Computed values

| formula | symmetry | method | modulus of rigidity (G) [GPa] | Young's modulus [GPa] | Poisson's ratio | ρ [g/cc] | incompressibility K [GPa] | Ranganathan–Ostoja-Starzewski anisotropy index | experiment |
|---|---|---|---|---|---|---|---|---|---|
| TiTaFe4 | P-3m1 | r2SCAN | 92.3 | 233 | 0.26 | 9.34 | 165 | 0.15 | - |
| TaNi2Ir | Amm2 | r2SCAN | 117 | 308 | 0.31 | 15.5 | 276 | 0.25 | - |
| V₈MgO₂₀ | Pm, No. 6 | r²SCAN+U+rVV10 | 36.1 | 89.6 | 0.24 | 3.51 | 47.5 | 1.4 | - |
| Ga₂Ca₂GeO₇ | P2₁, No. 4 | r2SCAN | 34.5 | 92.3 | 0.34 | 4.16 | 93.6 | 2.1 | - |
| monoclinic BaCO3 | P21/m | r2SCAN | 21.0 | 55.4 | 0.32 | 4.18 | 40.8 | 2.7 | BaCO3 (witherite, Pnma): density = 4.3 g/cm³, bulk modulus = 50 GPa (isothermal, pressure derivative assumed 4, DAC compression) |
| Sn₃MnS₆ | P2₁/m, No. 11 | r2SCAN | 21.3 | 55.2 | 0.29 | 4.47 | 41.0 | 1.1 | - |
| Ti₁₀C₉ | C2/c, No. 15 | r2SCAN | 183 | 436 | 0.19 | 4.80 | 235 | 0.01 | - |
| C21H19P | P1 | r²SCAN+rVV10 | 5.6 | 14.6 | 0.29 | 1.32 | 11.3 | 2.1 | - |
| InPd₂Ti₂Sb | I4̄2d, No. 122 | r2SCAN | 49.2 | 131 | 0.33 | 7.69 | 128 | 0.23 | - |
| V12MnGe3 | Pmmm | r2SCAN | 92.6 | 237 | 0.28 | 6.98 | 179 | 0.11 | - |
| InZnPd₄Sc₂ | R3̄m, No. 166 | r2SCAN | 36.0 | 99.1 | 0.38 | 8.70 | 133 | 2.4 | - |
| Zn₄Cu₃Pt₂ | C2/m, No. 12 | r2SCAN | 50.9 | 138 | 0.36 | 11.8 | 163 | 1.7 | - |
| CrRh₂Si | I4/mmm, No. 139 | r2SCAN | 94.4 | 249 | 0.32 | 9.10 | 232 | 1.6 | - |
| Ga₂Ti | I4₁/amd, No. 141 | r2SCAN | 76.5 | 188 | 0.23 | 6.74 | 117 | 0.03 | - |
| TiHf₂Si₂ | P4/mbm, No. 127 | r2SCAN | 108 | 261 | 0.21 | 8.92 | 151 | 0.25 | - |
| Ga₂Au₂ZrSc | P6̄m2, No. 187 | r2SCAN | 56.1 | 146 | 0.30 | 10.1 | 115 | 0.25 | - |